At the ωB97M-V/SMD//B3LYP-D4 with no outer waters level, aqueous [Ge(H2PO4)(OH)3(H2O)] (trigonal bipyramidal, singlet, ligand bound by 1 phosphoryl O, protonated at phosphoryl O ×2; ligand, in any protonation state: phosphate) shows a Wiberg bond order from Ge to the ligand's phosphoryl O of 0.54, a minimum Ge–OH Wiberg bond order of 0.72, a maximum Ge–OH Wiberg bond index of 0.77 and a Wiberg bond index for Ge–O(aqua) of 0.33. At the r²SCAN on r²SCAN+rVV10 geometries level, a C atom (bonded to 2 H and C, and to Si of the surface; one of 2 alike) of intact adsorbed C2H4 on adsorbate-free CoSi2(111) cut to expose an intact Si-Co-Si sandwich layer (adsorption density 0.91 nm⁻²) shows a ground-state Bader charge of C of -0.60 e, a Bader atomic charge q(C) in the core-hole final state, hole charge counted of -1.31 e and a number of electrons gained by the adsorbate on core-hole formation from Bader analysis, which overestimates the charge transfer of 0.53.